Calculated properties

With r2SCAN with HSE06 band edges, we obtain for Ag_i in AgAuO2 (space group P21/c) a transition level above valence band (+1/0) of 1.73 eV and a transition level below conduction band (+1/0) of 0.08 eV.

Calculations on Mo_V in apatite-type strontium fluorovanadate with DFT-HSE06 yield a transition level above valence band (+1/0) of 4.29 eV, a transition level below conduction band (+1/0) of 1.37 eV, a transition level above valence band (0/-1) of 5.39 eV and a transition level below conduction band (0/-1) of 0.27 eV.

Calculations on Te_As in Ba2SrAs4 (space group Fdd2) (on the 16b lattice site at 0.09, 0.33, 1.0) with DD-RSH-CAM yield a transition level above valence band (+1/0) of 0.65 eV, a transition level below conduction band (+1/0) of 0.61 eV, a transition level above valence band (0/-1) of 0.91 eV and a transition level below conduction band (0/-1) of 0.35 eV.

Calculations on V_In in delafossite copper indium oxide with r2SCAN with HSE06 band edges (remark: further charges may be stable) yield a transition level above valence band (-2/-3) of 1.30 eV and a transition level below conduction band (-2/-3) of 0.39 eV.